1. Co at the Σ5 (001) twist grain boundary in fcc Rh, substituting for Rh 1.1 Å from the boundary plane, one solute atom per 0.72 nm²: DFT-r2SCAN (remark: this method missed its lab check) impurity segregation energy with respect to the substitutional position in bulk Rh (negative = attractive) -0.12 eV
2. α-quartz SiO2, defect pair of a Ge atom occupying a Si lattice site and a C atom occupying an O lattice site (Ge_Si–C_O), in its lowest form at each charge: DD-r2SCAN (remark: not checked against measurements) relaxation volume ΔV_rel of the -2 charge state, Fermi energy at the valence band edge 10.2 Å³, charge-state -2 relaxation volume, Fermi level pinned to the conduction band edge -31.1 Å³, biaxial strain coefficient of the formation energy ((001) plane, tensile strain positive) in charge state -2, Fermi energy at the valence-band maximum -48 meV/%, lowest slope of formation energy vs. tensile strain among defect orientations, uniaxial stress along [100], charge -2, Fermi level at the valence band maximum -48 meV/%, maximum strain derivative of the defect formation energy over orientations, uniaxial tension along [100], charge state -2, Fermi level at the VBM 20 meV/%
3. Cl-modified Al(110) (1.1 Cl nm⁻² added to the bare surface), recoil ejection of Cl from the surface, kick along the outward normal to the Cl atom, which has 1 Cl-Al bond to the surface and is outermost, 0.90 nm² cell at 0 K: r2SCAN+rVV10 on r2SCAN geometries (remark: the same calculation in r2SCAN missed its lab check on differences between elements' cohesive energies) unrelaxed binding energy of Cl (cost of removal as a neutral atom, all atoms fixed) 3.91 eV
4. bixbyite In2O3(111) fluorinated with 3.4 bridging F per nm², recoil ejection of O from the surface, kick along the outward normal to the O atom, which has 4 O-In bonds to the surface and lies 1.83 Å below the highest atom, 1.78 nm² cell at 0 K, one trajectory after a recoil of 8.18 eV: r2SCAN molecular dynamics site-projected magnetic moment of the O (atomic spheres) at 62.97 fs 1.43 μ_B, site-projected magnetic moment of the O (atomic spheres) at 79.06 fs 1.50 μ_B
5. BH2 coadsorbed with acac on Ir(111) (acac preadsorbed at 3.1 nm⁻²), 1.61 nm² cell, acac: acetylacetonate: RPBE//rev-vdW-DF2 (remark: the same calculation in rev-vdW-DF2 missed its lab check on clean surfaces; the layer rearranges into a lower form than its reference; an adsorbed state may be short-lived; the layer has a lower arrangement that the search missed; the search may have missed a lower arrangement of the layer) reaction energy of formation from gaseous BH3 and gaseous H2 -1.14 eV
6. CHCCHCC* → CCCHCC* + H* on I-precovered Al/Co-terminated CoAl(110) (3.3 I/nm²), 0.91 nm² cell: optB88-vdW//rev-vdW-DF2 (remark: not checked against measurements) energy change of the surface reaction, each species adsorbed on its own 0.18 eV
7. amorphous InGaZnO_x (In/Ga/Zn molar ratio 1/2/1), O atom (of a hydroxyl; neighbours In at 2.17 Å (which has 5 O), In at 2.26 Å (6 O), Zn at 2.26 Å (5 O); H at 0.971 Å; 0.97 Å from the defect) at interstitial H (charge +1; as a hydroxyl; nearest metals In at 2.6 Å, Zn at 2.7 Å, In at 2.8 Å, Zn at 2.9 Å and In at 3.0 Å), 1 eV broadening, energy scale calibrated to ZnO's measured peak: r2SCAN with half a core hole (remark: not checked against measurements; a learned potential made the glass) X-ray absorption cross section at the single peak of the oxygen K edge 1.23 Mb
8. bare monoclinic HfO2(001), Cl atom (in Cl3Si; bonded to Si, and to Hf of the surface) of reacted SiCl4 (split into Cl3Si (on Hf and O) and Cl (on Hf)), coverage 0.95 per nm²: HSE06 ΔSCF on r2SCAN+rVV10 geometries (remark: not checked against measurements; the surface is metastable, as it has a lower form; includes a rearrangement of the slab; other products may be lower) EB(Cl 2p3/2) − EB(Cl 2p3/2, Cl bonded to Si in SiCl4 gas) -0.73 eV
9. a free-standing (100) film of 6 cation layers cut from polar orthorhombic (Pca21) Hf0.5Zr0.5O2, polar axis c, Hf and Zr in alternate planes, 1×2 cell, bare, doped with 1 Ba for Hf and 1 O vacancy per 51 Å² cell, dopants in the outermost cation layer at the face with the lower vacuum level before doping: one-shot HSE06 on r2SCAN+rVV10 orbitals and geometries (remark: not checked against measurements) ΔE_sol per Ba, B1 BaO → m-HfO2 -1.191 eV per Ba
10. amorphous In-Ga-Zn oxide (In:Ga:Zn = 2:1:3), O atom (bonded to 2 In and 2 Zn; 3.77 Å from the defect) at interstitial H (charge +1; as a hydroxyl; nearest metals Ga at 2.4 Å, In at 2.5 Å, Zn at 2.6 Å, Zn at 2.7 Å and In at 3.2 Å): HSE06 on r2SCAN geometries (remark: such values missed their lab check; a learned potential made the glass; includes a lasting rearrangement of the glass) ¹⁷O C_Q -3.56 MHz
11. amorphous In-Ga-Zn oxide (In:Ga:Zn = 1:3:6), Zn atom (bonded to 4 O and 1 H; to 4 O without the defect; 1.75 Å from the defect) at an O vacancy with one H 4.2 Å away (charge -1; as H on metal; the missing O was bonded to 1 Ga and 3 Zn; the metals nearest to the vacant site are Zn at 1.4 Å, Zn at 1.4 Å, Zn at 1.6 Å, Zn at 3.4 Å and Zn at 3.4 Å): DFT-r2SCAN (remark: not checked against measurements; a learned potential made the glass; metals trap two of the electrons, and in HSE06 such forms are almost never as stable as charge +1; without the cell's charged background, about 0.2 eV higher per unit of positive charge; with the core hole its sign may differ) initial-state ΔBE(Zn 1s) vs. the Zn mean in the defect-free film -0.41 eV, initial-state Zn 1s core-level binding energy shift relative to the same atom in the defect-free structure -0.19 eV
12. adsorbed Si3H8 splitting into adsorbed SiH3SiH2 and adsorbed SiH3 on the Si-terminated (111) facet of CoSi2, precovered with 3.6 CO nm⁻², 1.12 nm² cell: optB88-vdW//rev-vdW-DF2 (remark: the same calculation in rev-vdW-DF2 missed its lab check on clean surfaces' barriers) energy barrier for the surface reaction from the adsorbed initial state 0.98 eV, saddle-point energy with respect to the gaseous reactant 0.33 eV, change in transition-state energy from the clean surface, with both energies relative to the gas 0.07 eV
13. clean tantalum (110) surface, ordered monolayer of the amine C18H39N (R-NH2 → RNH2*, R = octadecyl), 3.72 molecules per nm², 2 per cell: optB88-vdW on rev-vdW-DF2 geometries (remark: this kind of calculation missed its lab check; such changes were mostly too negative; noisy by about 0.05 eV) work function shift ΔΦ on coating -2.57 eV
14. elementary step CH2CHCHC* + * → CHCHCHC* + H* on Ni2Al3(10-11) with Al termination: harmonic transition-state theory on optB88-vdW//rev-vdW-DF2 (remark: the same calculation in rev-vdW-DF2 missed its lab check on barriers) base-10 logarithm of the forward reaction rate constant in s⁻¹ at 200 °C 4.7, base-10 logarithm of the forward reaction rate constant in s⁻¹ at 300 °C 6.2, base-10 logarithm of the forward reaction rate constant in s⁻¹ at 400 °C 7.2, log10 of the site-normalized backward rate constant in s⁻¹ at unit coverages, 300 °C 5.3
15. hydroxylated w-ZnO(0001) with 5.6 bridging OH nm⁻², reaction O-H* + O-ZnCl* → (O)2Zn* + HCl (later ligand exchange; following O-H* + ZnCl2 → O-ZnCl* + HCl; the grafted Zn is bonded to one O and one OH of the surface), 1.08 nm² cell: r2SCAN+rVV10 (remark: the polar slab has an unscreened field) ΔZPE of the reaction to the separated products -0.14 eV
16. thermal ALD of NbSi2 on Si-terminated NbSi2(10-12) using Nb(N(CH3)2)5 followed by Si2H6, doses: 10 Pa for 2 s then 100 Pa for 10 s, with 5 s purges: a mean-field microkinetic model on optB88-vdW//rev-vdW-DF2 (worse than guessing on published processes) (remark: this model missed its lab check; growth from the precursor alone may be false; the model has no sink for the precursor's carbon, so any that stays limits growth; saturation is unsure, as dense layers rebuild the surface; no growth of NbSi2, with solid SiC favoured; that may be false, as this functional puts deposition too far uphill) net Si atom uptake per ALD cycle at 200 °C 0.0055 atoms/nm²
17. bare Ru(0001) surface, C atom (in C6H18N3Ti; bonded to 3 H and N; C-N 1.46 Å; one of 5 alike) of the adsorbed product of the step Ti(NMe2)4 → Ti(NMe2)3* + NMe2*, coverage 0.99 per nm²: r2SCAN ΔSCF on r2SCAN+rVV10 geometries (remark: not checked against measurements; the product may have lower forms) core-level C 1s binding-energy shift (relative to C bonded to 3 H and N in gaseous Ti(NMe2)4, a mean over 8 such atoms, after adding the adsorbate-free surface's work function) -0.35 eV, initial-state part of the C 1s shift (relative to C bonded to 3 H and N in gaseous Ti(NMe2)4, a mean over 8 such atoms, after adding the adsorbate-free surface's work function) 1.99 eV, final-state (screening) part of the C 1s shift (relative to C bonded to 3 H and N in gaseous Ti(NMe2)4, a mean over 8 such atoms, after adding the adsorbate-free surface's work function) -2.34 eV
18. one boron atom introduced into the amorphous Al60Ti40 structure, in one cell, at the most stable site, with nearby atoms Al 2.19, Al 2.23, Ti 2.31, Ti 2.32, Al 2.37, Ti 2.38, Ti 2.60 Å away: DFT-r2SCAN (remark: a learned potential made the glass) B vibrational frequency (frozen host, lowest of three modes) 325 cm⁻¹, ν2 of B (fixed host, ν1 ≤ ν2 ≤ ν3) 480 cm⁻¹, ω_max of the three B vibrational modes in the frozen-host approximation 523 cm⁻¹
19. HfZrO4 in Pc, Ga on Hf's site next to interstitial H, polar orthorhombic phase, Hf and Zr in alternate (001) planes, charge -1, spin 1/2, about C1 symmetry, nucleus: Ga with 3 O at 1.87 to 1.99 Å and 1 H at 1.90 Å, part of the defect and with the most spin: PBEsol on HSE06 geometries (remark: this charge is never the stable one) CQ(⁶⁹Ga) 30.0 MHz, spin-up minus spin-down electron count in the atom's Voronoi cell 0.285 electrons
20. Ge(111), with one H on each top Ge atom, etch step (*Ge)GeH(OH)2 + HCl(g) → *GeH + GeHCl(OH)2(g) (HCl breaking the last Ge-Ge back bond), 1.25 nm² cell: r2SCAN+rVV10 zero-point energy correction to the barrier relative to the adsorbed reactant -0.06 eV, ZPE(TS) − ZPE(separated reactants) -0.01 eV, ΔZPE_ads (before reaction) 0.05 eV, change in zero-point energy from isolated reactants to isolated products 0.03 eV
21. Pt diffusion along the fcc Cu Σ3[1-10](111) STGB: DFT-PBEsol (remark: the same calculation in r2SCAN missed its lab check) Em of the substitutional Pt–Cu vacancy pair along [1-10] 1.12 eV, Em of the substitutional Pt–Cu vacancy pair along [11-2] 1.12 eV
22. reactant complex of the gas-phase oxidative addition Ru(Me-amd)2(CO) + HI → RuH(Me-amd)2I(CO), singlet; Me-amd: N,N'-dimethylacetamidinate: ωB97X-D3(BJ) ΔS with respect to the free reactants at 298 K and 1 bar -142.5 J/(mol K), Hirshfeld group charge Q of the atoms originating from the first reactant -0.17 e
23. zincblende GaP, defect pair of a Zn atom occupying a Ga lattice site and an O atom occupying a P lattice site (Zn_Ga–O_P), in its lowest form at each charge: DFT-r2SCAN (remark: not checked against measurements) V_rel (q = 0) -12.6 Å³, biaxial strain coefficient of the formation energy, (001) plane, tensile strain positive, charge state q = 0 80 meV/%, strain derivative of the defect formation energy for uniaxial stress along [110] (tensile strain positive), charge state 0, minimum over defect orientations 14 meV/%, highest slope of formation energy vs. tensile strain among defect orientations, uniaxial stress along [110], charge 0 64 meV/%
24. Mo-doped Zn2SnO4 (P4122), 12.5% Mo_Zn, 3.1×10²¹ cm⁻³, periodic array of neutral dopants, site beside 6 O, at the undoped r2SCAN lattice, no spin-orbit coupling: HSE06 on r2SCAN geometries (remark: not checked against measurements) height of the Fermi level above the conduction band bottom for rigid-band doping of the pure crystal to the same free-electron density 1.938 eV, N(EF) of the undoped host with rigid bands filled to the same electron concentration 3.4e+21 per eV per cm³
25. YCoSi2 in Cmcm: DFT-r2SCAN (remark: not checked against measurements) fraction of the Fermi surface area on open sheets 100 %
26. gaseous Zn(SiMe3)2, name: bis(trimethylsilyl)zinc: binary-encounter-Bethe (BEB) theory on G0W0 levels//ωB97X-D3(BJ) (remark: not checked against measurements) electron energy at which the ionization cross section peaks 67 eV
27. amorphous Ga-Zn mixed oxide with a molar Ga-to-Zn ratio of 5:1, O atom (bonded to 2 Ga and 1 Zn; 3.79 Å from the defect) at interstitial H (charge -1; as a hydroxyl; nearest metals Ga at 2.4 Å, Ga at 2.5 Å, Zn at 2.8 Å, Ga at 2.9 Å and Ga at 3.0 Å): DFT-r2SCAN (remark: not checked against measurements; a learned potential made the glass; metals trap two of the electrons; includes a lasting rearrangement of the glass; without the cell's charged background, about 0.2 eV higher per unit of positive charge; with the core hole its sign may differ) initial-state ΔBE(O 1s) vs. the O mean in the defect-free film 0.08 eV, initial-state O 1s core-level binding energy shift relative to the same atom in the defect-free structure 0.10 eV
28. perovskite BaZrO3 with 4 Sn for Zr in 8 formula units, one quasi-random cell, stress-free, space group P42/mmc: HSE06 on r2SCAN+rVV10 geometries (remark: not checked against measurements) theoretical energy band gap 4.65 eV
29. amorphous In-Zn mixed oxide with a molar In-to-Zn ratio of 1:3, O atom (bonded to 2 In and 2 Zn; 2.91 Å from the defect) at an O vacancy holding one H (charge -1; as H on metal; the missing O was bonded to 3 In and 1 Zn; nearest metals Zn at 1.8 Å, In at 1.9 Å, Zn at 2.0 Å, In at 2.8 Å and In at 3.7 Å): HSE06 on r2SCAN geometries (remark: such values missed their lab check; a learned potential made the glass; it may ionize in a larger cell; metals trap two of the electrons, and in HSE06 such forms are almost never as stable as charge +1; includes a lasting rearrangement of the glass; the sign means little, as η is near 1) ¹⁷O C_Q 2.57 MHz
30. Si0.5Ge0.5(100)-(2×1) slab with every dimer atom bonded to a single Cl, etch step (*Si)GeCl3 + Cl(g) → *Si• + GeCl4(g) (Cl• breaking the last Ge-Si back bond, from the Ge side; once the site has reacted with 2 Cl2), at a site where one Ge atom starts bonded to Cl at 2.17, Cl at 2.17, Cl at 2.17, Si at 2.52 Å, 1.22 nm² cell: transition-state theory on HSE06-D3(BJ)//r2SCAN+rVV10 with a CCSD(T) cluster correction (remark: this method missed its lab check on barriers; includes the strain of a crowded layer; one random arrangement of the alloy; semilocal DFT tends to lower or remove radicals' barriers) lg(k/s⁻¹) at 25 °C, reactant already adsorbed 2.2
31. bilayer of MoSiGeN4 (N-Si-N-Mo-N-Ge-N from the bottom) on WSi2N4 sliding from AbBcBbA BcCaCcB to AbBcBbA CaAbAaC stacking, sites lettered from the bottom, anions in capitals, strained to a common lattice: DFT (LDA) (remark: not checked against measurements; the LDA lacks long-range dispersion) interlayer binding energy (in AbBcBbA BcCaCcB stacking) 9.65 meV/Å²
32. Bi on Ta's site in amorphous Ta50N32O18, mean over sites: DFT-r2SCAN (remark: not checked against measurements; a learned potential made the glass; some hops differ from the host atom's; only 2 sites gave a value; sites were chosen for an easy hop of the host's atom) vacancy binding energy, Eb, with a neighbouring Ta vacancy (positive if attractive) 0.21 eV